DFT results

| formula | symmetry | case | functional | formation energy [eV] |
|---|---|---|---|---|
| In₄Al₃P₄As₃ | No. 1 | neutral In-site vacancy (V_In) (site 1 of 4), supercell size: 28 atoms, reference: pure elements | PET-OMat-S (machine-learned potential) | 3.43 |